Crystal, Case, Theory, Spin population ρs(W)
aqueous-phase [WO(C2H4NO2)(OH)2(H2O)], "distorted octahedral, doublet, ligand bound by 1 amine N and 1 carboxyl O; ligand, in any protonation state: glycinate", ωB97M-V/SMD//B3LYP-D4 with no outer waters, 0.95